## CoRuMoW [Pmm2, orthorhombic]
DFT-PBEsol results
theoretical band gap: 0.0 eV

## Hg$_3$S$_2$Se [R3m, rhombohedral]
SOGGA11-X results
theoretical band gap: 1.7 eV